DFT results

r2SCAN+U predicts that Mg₄VO₅ in No. 166 (temperature: 300) has a 4-phonon to total scattering rate ratio τ_4ph⁻¹/τ_tot⁻¹ for heat-carrying modes (phonon BTE, r2SCAN+U, 300 K) of 8.1 %, a Λ50 (r2SCAN+U phonon BTE, 300 K) of 22.7 nm and an enhancement of lattice thermal conductivity by isotopic purification at 300 K (r2SCAN+U) of 9.4 %.

r2SCAN+U predicts that ZnNi₁₇O₁₈(SeO₃)₂ in No. 166 (temperature: 300) has a 4-phonon to total scattering rate ratio τ_4ph⁻¹/τ_tot⁻¹ for heat-carrying modes (phonon BTE, r2SCAN+U, 300 K) of 2.6 % and a Λ50 (r2SCAN+U phonon BTE, 300 K) of 60.0 nm.

r2SCAN+U predicts that MgNiO₂ in No. 123 (temperature: 300) has a 4-phonon to total scattering rate ratio τ_4ph⁻¹/τ_tot⁻¹ for heat-carrying modes (phonon BTE, r2SCAN+U, 300 K) of 7.4 % and a Λ50 (r2SCAN+U phonon BTE, 300 K) of 283.2 nm.

r2SCAN+U gives LiMoO₂ in No. 166 (temperature: 300) a 4-phonon to total scattering rate ratio τ_4ph⁻¹/τ_tot⁻¹ for heat-carrying modes (phonon BTE, r2SCAN+U, 300 K) of 8.7 % and a Λ50 (r2SCAN+U phonon BTE, 300 K) of 7.3 nm.